First-principles data

LiZrSe2 [P-3m1] was studied in DFT-LDA, where its DOS near E_F (about ±0.2 eV) equals 0.380 states/eV per atom and its mean Fermi speed equals 5.497 10⁵ m/s.
D022 Al₃V (uniaxial [100] strain of -0.8%) was studied in r2SCAN meta-GGA (remark: without LO-TO splitting), where its ω_max(Γ) equals 405 1/cm.
Within DFT (PBEsol), TaLi₃Se₃S [Cm] is found to have a hole eff. mass (directional harmonic avg.) of 1.324 m_0, a Hill shear modulus of 8.65 GPa, a Hill Young's modulus E_H of 23.48 GPa, a Poisson's ratio from the Hill-averaged bulk and shear moduli of 0.356 and a longitudinal wave velocity of the polycrystalline aggregate of 3.065 km s⁻¹.
Within SevenNet-l3i5 (machine-learned potential), AgYSi [P6̄m2] is found to have a second-order elastic constant C44 of 41.35 GPa, a Poisson's ratio from the Hill-averaged bulk and shear moduli of 0.288, a longitudinal wave velocity of the polycrystalline aggregate of 4.668 km s⁻¹, a polycrystalline transverse sound velocity of 2.547 km s⁻¹ and a Debye temperature Θ_D from the average sound velocity of 308.0 K.
Within r2SCAN meta-GGA, AlGa₆AsSb₆ [Imm2] (uniaxial [100] strain of +1%) (remark: without LO-TO splitting) is found to have an ω_max(Γ) of 323 1/cm.
In2GaAl2N5 [R3m] (-1% uniaxial strain along [1-100]) was studied in DD-r2SCANH, where its calculated E_g^dir equals 2.316 eV.
AgBa₂P [R3̄m] was studied in r2SCAN meta-GGA, where its atomic volume equals 39 A^3/atom.
Within DFT (PBEsol), Sc2Hf2O7 [Fd-3m] is found to have an atomic volume of 12 A^3/atom.
Within PET-OMat-S (machine-learned potential), Mg₃BN₃ [P4/mmm] (uniaxial [001] strain of +2.4%) is found to have a total energy per atom referenced to zero strain of 3.916 meV per atom and a uniaxial stress σ (positive in tension) of 4.837 GPa.
MgY4Se7 [Cm] (+3% uniaxial strain along [010]) was studied in DD-RSH-CAM, where its calculated E_g^dir equals 2.263 eV.
BaB₂SiS₆ [P1] was studied in DFT (PBEsol) (remark: without LO-TO splitting), where its ω_max(Γ) equals 704 1/cm.
Within HSE06+D3, TeSe₂ [R3̄m] (uniaxial [11̄00] strain of +1%) is found to have a calculated E_g^dir of 0.599 eV, a total energy per atom referenced to zero strain of 0.744 meV per atom and a uniaxial stress σ (positive in tension) of 0.741 GPa.
Within DFT-LDA, CuAu-type InCuTe₂ (remark: doubtful: it includes the strain energy of another functional's geometry) is found to have an energy relative to the I4̄2d phase of 4.52 meV per atom.
GaAgSrN [P4/nmm] was studied in HISS+SOC, where its calculated band gap equals 0.0 eV.
Within r2SCAN meta-GGA, ZnHgMg₂TeS₃ [Cm] is found to have an atomic volume of 25 A^3/atom.
Within DFT (PBEsol), MgCu4Al [F-43m] (remark: without LO-TO splitting) is found to have an ω_max(Γ) of 353 1/cm.
Within DFT (PBEsol), Pd₂AuLa [R3m] (remark: without LO-TO splitting) is found to have an ω_max(Γ) of 198 1/cm.
Ga₂In₂AsSbP₂ [Pm] (at 2 gigapascals) was studied in MVS, where its calculated E_g^dir equals 1.255 eV.
InCoO₄ [P2₁/c] was studied in LDA+U, where its net magnetic moment μ equals 0.3 μB/atom.
Within DSH, PdCs₂Br₄ [I4/mmm] (at the lattice parameters of Rb₂PdBr₄) is found to have a calculated E_g^dir of 4.888 eV.
NbFr₂SeCl₅ [I4mm] (uniaxial [001] strain of -1.5%) was studied in DFT (PBEsol), where its lowest optical-branch frequency at the BZ center (negative for an imaginary mode) equals 34.01 1/cm, its mean clamped-ion dielectric constant equals 3.653, its static refractive index n(0) averaged over directions equals 1.911 and its extraordinary minus ordinary refractive index equals 0.095.
Within MACE-MPA-0 (machine-learned potential), Ni2CuZn5 [I4/mmm] (remark: without LO-TO splitting) is found to have an ω_max(Γ) of 232 1/cm.
AuScCa₂O₆ [Fm3̄m] was studied in HSE06 hybrid DFT, where its heat of formation equals -2.0 eV per atom.
Within r2SCAN meta-GGA, Al₂Ga₂PAs₃ [P3m1] is found to have a lowest optical-branch frequency at the BZ center (negative for an imaginary mode) of 56.32 1/cm, an average κ_L at 300 K of 32.87 W m⁻¹ K⁻¹, a 300 K lattice thermal conductivity (LTC) transverse to the c axis of 39.11 W m⁻¹ K⁻¹, a c-axis κ_lat at 300 K of 20.39 W m⁻¹ K⁻¹ and a mean κ_lat of the monoisotopic crystal at T = 300 K of 33.31 W m⁻¹ K⁻¹.